DFT results

A surface Hf atom (bonded to 3 O and 4 F, and to S of the adsorbate; 2.1 Å below the adsorbate-free surface's top heavy atom) beside intact adsorbed BuSH on fluorinated monoclinic HfO₂(1̄11) with a surface F density of 18.3 × 10¹⁴ cm⁻² (surface coverage 0.76 nm⁻²) was studied in r2SCAN ΔSCF on r2SCAN+rVV10 geometries (remark: its lab check passed, but had no case like this; the surface is metastable, as it has a lower form; a bond of the surface opens; less sure, as electrons probably drifted into a level that the hole pulls down; less sure for a transition metal in a compound), where its hafnium 4f7/2 core-electron binding energy shift (ΔCEBE) from the same level in the substrate equals 0.82 eV and its Hf 4f7/2 core-level shift from the substrate line (final-state part only) equals 0.06 eV.